Computed values

crystal	case	theory	result
Ir2CoNi	(100) film, about 7 Å thick, with Fe for the outermost Co	r²SCAN	maximum local spin moment 3.351 Bohr magnetons
zircon-type thulium vanadate	(110) surface plane, 5.0 Å film	GGA-PBEsol	work function Φ 6.9 eV